First-principles data

formula & symmetry & case & functional & remark & result \\
\hline
silicon (Si) & No. 227 & Cu substituting for Si at the interstitial-type Frank partial, Burgers vector 1/3⟨111⟩, line along ⟨110⟩, fault plane (111), core structure: 5/7 ring, with every atom fourfold, one defect per 15.4 Å of line & DFT-r2SCAN & not checked against measurements & (+1/0) transition level above the bulk valence band maximum for the defect in bulk material 0.09 eV; (0/-1) transition level above the bulk valence band maximum for the defect in bulk material 0.30 eV; (-1/-2) transition level above the bulk valence band maximum for the defect in bulk material 0.74 eV \\
AlN & P63mc & Cr on Al's site at the threading screw (c-type) dislocation, Burgers vector [0001], line along [0001], lowest core structure found, one defect per 10.0 Å of line & HSE06 on r2SCAN geometries & not checked against measurements & (0/-1) transition level above the bulk valence band maximum for the defect in bulk material 3.58 eV; (-1/-2) transition level above the bulk valence band maximum for the defect in bulk material 5.11 eV \\
germanium (Ge) & No. 227 & substitutional P on the Ge site at the 90° Shockley partial dislocation, Burgers vector 1/6⟨112⟩, line along ⟨110⟩, glide plane (111), core structure: glide set, with the single-period reconstruction, one defect per 16.1 Å of line & DFT-r2SCAN & not checked against measurements & (+1/-1) transition level above the bulk valence band maximum for the defect at the dislocation core 0.13 eV \\
gallium(III) arsenide (GaAs) & No. 216 & Bi_As substitutional defect in the As core of a 60° full dislocation, Burgers vector 1/2⟨110⟩, line along ⟨110⟩, glide plane (111), core structure: glide set, with a 5/7 ring and a single period, one defect per 16.0 Å of line & DFT-r2SCAN & not checked against measurements & (+2/0) transition level above the bulk valence band maximum for the defect at the dislocation core 0.22 eV \\